According to r2SCAN+SOC, Rb2SiGeH6 [Pm] has an electron effective mass of 0.66 mₑ.
At the PBEsol level, Sr2Al2Si2P5N [P1] shows an electron effective mass of 0.52 mₑ.
According to optB88-vdW, monoclinic CsRbKAt3 [C2/m, no. 12] has an electron effective mass of 0.28 mₑ.
At the PBEsol+D3(BJ) level, tetragonal Al2SiTe [I-42d, no. 122] (remark: doubtful) shows an electron effective mass of 0.33 mₑ.
At the PBEsol level, monoclinic La3Tl3S3TeSe2 [Cm, no. 8] (remark: doubtful) shows an electron effective mass of 0.86 mₑ.
According to r2SCAN+D4, rhombohedral ordered Ba3Mg0.5Zn0.5O4 [R32, no. 155] has an electron effective mass of 0.63 mₑ.
At the mBJ level, hexagonal LiBa2AgAs2 [P-6m2, no. 187] shows an electron effective mass of 0.44 mₑ.
According to PBEsol, monoclinic CaZrSn2O7 [C2, no. 5] has an electron effective mass of 0.47 mₑ.
According to SG4, orthorhombic CaMg2CdO4 [Cmmm, no. 65] has an electron effective mass of 0.28 mₑ.
At the r2SCAN+D4 level, monoclinic Na2LiAg2AuC6 [C2, no. 5] (remark: doubtful) shows an electron effective mass of 0.37 mₑ.
According to r2SCAN-L, trigonal ordered Cs0.5K0.5RbTe [P-3m1, no. 164] has an electron effective mass of 0.27 mₑ.
At the MS1 level, trigonal Ca2SnS3 [P-3m1, no. 164] shows an electron effective mass of 0.38 mₑ.
At the r²SCAN level, monoclinic MgScCuTe3 [P21/m, no. 11] shows an electron effective mass of 0.47 mₑ.
At the r²SCAN level, Ga3AlP2Sb2 [Pmm2] (remark: doubtful) shows an electron effective mass of 0.17 mₑ.
According to HISS+SOC, orthorhombic MgInNO [Pmc21, no. 26] has an electron effective mass of 0.24 mₑ.
At the PBEsol level, monoclinic MgCdHgS3 [Cm, no. 8] shows an electron effective mass of 0.14 mₑ.
According to r²SCAN, trigonal Mg2Zn4Se5Te [P3, no. 143] has an electron effective mass of 0.15 mₑ.
At the r2SCAN+rVV10 level, hexagonal HgSnS2 [P63mc, no. 186] shows an electron effective mass of 0.27 mₑ.
At the PBEsol level, trigonal BaNbBiO6 [P312, no. 149] shows an electron effective mass of 0.50 mₑ.
At the HSE06 level, tetragonal CaAgSbO4 [I-4, no. 82] shows an electron effective mass of 0.50 mₑ.
At the optB86b-vdW level, rhombohedral CsBa2O6At [R-3, no. 148] shows an electron effective mass of 0.71 mₑ.
According to LDA, cubic TiAuAl [F-43m, no. 216] has an electron effective mass of 0.60 mₑ.
At the r²SCAN level, orthorhombic Al3P2As [C222, no. 21] shows an electron effective mass of 0.31 mₑ.
According to r²SCAN, Cd2Mg2SeS3 [C2] has an electron effective mass of 0.22 mₑ.